Simulation summary

According to scalar-relativistic r2SCAN, a single gas-phase pair of neutral P and Tl atoms (lowest electronic state found, interaction energy divided by the bare nuclear Coulomb repulsion) (remark: not checked against measurements; lacks spin-orbit coupling, which matters here) has a screening function (1 Å apart) of 0.00800, a screening function (1.1 Å apart) of 0.00561, a screening function (1.2 Å apart) of 0.00396, a screening function (1.3 Å apart) of 0.00279, a screening function (1.4 Å apart) of 0.00194 and a screening function (1.5 Å apart) of 0.00132. According to scalar-relativistic r2SCAN, an isolated pair of neutral K and Ag atoms (lowest electronic state found, the interaction energy over the bare nuclei's repulsion) (remark: not checked against measurements) has a screening function (0.25 Å apart) of 0.182, a screening function (0.3 Å apart) of 0.145, a screening function (0.35 Å apart) of 0.115, a screening function (0.4 Å apart) of 0.0920, a screening function (0.45 Å apart) of 0.0748 and a screening function (0.5 Å apart) of 0.0616. According to scalar-relativistic r2SCAN, a single gas-phase pair of neutral B and Ga atoms (lowest electronic state found, interaction energy divided by the bare nuclear Coulomb repulsion) (remark: not checked against measurements) has a screening function (1.4 Å apart) of 0.00197, a screening function (1.5 Å apart) of 0.000614, a screening function (1.6 Å apart) of -0.000373 and a screening function (1.8 Å apart) of -0.00153. According to scalar-relativistic r2SCAN, a single gas-phase pair of neutral Mo and Ba atoms (lowest electronic state found, interaction energy divided by the bare nuclear Coulomb repulsion) (remark: not checked against measurements) has a screening function (1.4 Å apart) of 0.00205, a screening function (1.5 Å apart) of 0.00141, a screening function (1.6 Å apart) of 0.000946, a screening function (1.8 Å apart) of 0.000381, a screening function (2 Å apart) of 0.000122 and a screening function (2.2 Å apart) of 2.88e-05. According to scalar-relativistic r2SCAN, a single gas-phase pair of neutral Mg and Sc atoms (lowest electronic state found, interaction energy divided by the bare nuclear Coulomb repulsion) (remark: not checked against measurements) has a screening function (1 Å apart) of 0.0196, a screening function (1.1 Å apart) of 0.0145, a screening function (1.2 Å apart) of 0.0106, a screening function (1.3 Å apart) of 0.00781, a screening function (1.4 Å apart) of 0.00584 and a screening function (1.5 Å apart) of 0.00447. At the scalar-relativistic r2SCAN level, a single gas-phase pair of neutral Sc and W atoms (lowest electronic state found, interaction energy divided by the bare nuclear Coulomb repulsion) (remark: not checked against measurements) shows a screening function (0.3 Å apart) of 0.118, a screening function (0.35 Å apart) of 0.0916, a screening function (0.4 Å apart) of 0.0717, a screening function (0.45 Å apart) of 0.0563, a screening function (0.5 Å apart) of 0.0448 and a screening function (0.6 Å apart) of 0.0295. At the scalar-relativistic r2SCAN level, a single gas-phase pair of neutral Kr and Tl atoms (lowest electronic state found, interaction energy divided by the bare nuclear Coulomb repulsion) (remark: not checked against measurements; lacks spin-orbit coupling, which matters here) shows a screening function (1.1 Å apart) of 0.00445, a screening function (1.2 Å apart) of 0.00322, a screening function (1.3 Å apart) of 0.00237, a screening function (1.4 Å apart) of 0.00175, a screening function (1.5 Å apart) of 0.00131 and a screening function (1.6 Å apart) of 0.000976. At the scalar-relativistic r2SCAN level, an isolated pair of neutral Ca and In atoms (lowest electronic state found, the interaction energy over the bare nuclei's repulsion) (remark: not checked against measurements) shows a screening function (0.6 Å apart) of 0.0425, a screening function (0.7 Å apart) of 0.0288, a screening function (0.8 Å apart) of 0.0200, a screening function (0.9 Å apart) of 0.0144, a screening function (1 Å apart) of 0.0106 and a screening function (1.1 Å apart) of 0.00796.